Calculations on gaseous NbF5(AsH3) (name: (arsine)pentafluoroniobium) with ωB97X-D3(BJ) yield a largest angle subtended at Nb by two F atoms of 160 °. With ωB97X-D3(BJ), we obtain for gaseous NbF4Cl (name: chlorotetrafluoroniobium) a largest angle subtended at Nb by two F atoms of 170 °.